Calculations on a neutral Ru vacancy in RuTi (Pm-3m) (rich limits set by the pure elements or spontaneous vacancies, ignoring other compounds) with optB86b-vdW on r2SCAN geometries (remark: not checked against measurements) yield a defect formation energy (Ru-rich) of 2.67 eV and a defect formation energy (Ti-rich) of 1.14 eV.
With r2SCAN+rVV10, we obtain for the band of the symmetric Ti-O stretch of O bonded to three Ti (the highest in wavenumber of 3 such; one mode per cell) on TiN(111), with a full layer of O in the places of the next N (0.9 nm² cell) (remark: not checked against measurements; an idealized termination) an infrared intensity per cell for polarization perpendicular to the surface of 140 km/mol.
With r2SCAN+rVV10, we obtain for the reaction Zn* + F* + CF3COOH(g) → Zn(CF3COO)* + HF(g) at a top Zn atom (originally bonded to 4 F and 1 O) on fluorinated wurtzite ZnO(10-10) with 11.9 F/nm² (1.34 nm² cell) (remark: not checked against measurements; the surface is metastable, as it has a lower form) a reaction energy of the ligand uptake step of -0.34 eV.
With HSE06 (relaxed in HSE06), we obtain for chlorine incorporated in place of oxygen in an amorphous oxide of In, Ga and Zn in the atomic ratio 1:1:2 (at an O site originally bonded to Zn at 1.97 Å, Zn at 2.07 Å, In at 2.13 Å, In at 2.29 Å) (remark: a learned potential made the glass; not checked against measurements; one site in one model) a V_O filling energy per ½Cl2 (charge 0 vacant, +1 occupied, ε_F at the CBM, negative if energy is released) of -1.70 eV and a V_O filling energy per ½Cl2 (charge +2 vacant, +1 occupied, ε_F at the CBM, negative if energy is released) of -2.65 eV.
Calculations on an aluminum self-interstitial in zirconium trialuminide (No. 221) with LAK + defect scattering theory (remark: not checked against measurements; another form may be the real one) yield a dρ_0/dc (c → 0) of 15.1 μΩ cm per at.%.
With r2SCAN-D4/SMD//B3LYP-D4 with 12 explicit outer waters, we obtain for [Cu(H2O)6]²⁺ + C6H5O⁻ = [Cu(C6H5O)(H2O)5]⁺ + H2O (aqueous) (ligand, in any protonation state: phenolate) (remark: the same calculation in ωB97M-V/SMD missed its lab check; the method's mean absolute error on like measurements is 1.9 log units) a log10 of the complex formation constant at 25 °C of 4.8.
With LDA on r2SCAN geometries, we obtain for the (111) intrinsic stacking fault in elemental rhodium (No. 225) (under 2% compressive biaxial strain in the plane) (remark: not checked against measurements) a fault energy per unit area of 253 mJ/m².
Calculations on the reaction NH3(g) + CH3* → NH2* + CH4(g) (exchange with a surface group; the molecule's H atom bonds to the surface group's C atom, and the rest of the molecule stays on the surface) at a surface Ga atom on otherwise H-covered GaN(0001), with one Al atom in the nearest like top site that isn't bonded to the site (H on three top atoms in four, a neighbouring Ga bears H, 1.05 nm² cell) with ωB97M-V//r2SCAN+rVV10 (remark: not checked against measurements) yield a ΔE_ads before reaction (negative if bound) of -2.03 eV, an E_rxn (separated products vs. separated reactants) of -0.77 eV and an E_rxn with the gaseous product still adsorbed, relative to the separated reactants of -0.68 eV.